With GGA-PBE, we obtain for CoWP (010) (No. 62) (5.6 Å film) a density of states within about 0.2 eV of the Fermi level of 0.912 states/eV per atom. With PET-OMat-S (machine-learned potential), we obtain for FeNiB (No. 46) a volume of 8.9 Å³ per atom.